Simulation summary

At the GGA-PBEsol level, CdMgZnSSe2 in No. 9 (-0.75% uniaxial strain along [010]) shows a wavenumber of the lowest-lying optical phonon at the Brillouin zone centre (negative if imaginary) of 45.25 cm⁻¹, an average electronic part of the relative permittivity of 6.060 and an isotropically averaged refractive index n(λ → ∞) of 2.462.